Simulation summary

Formula & Symmetry & Functional & Result \\
\hline
monoclinic Mn$_{5}$O$_{2}$(BO$_{3}$)$_{2}$ & C2 & r²SCAN+U & calculated band-gap energy 2.25 eV \\
tetragonal K$_{2}$MgCrF$_{6}$ & P4/mmm & PBE+U & volume per atom 14.4 Å³/atom \\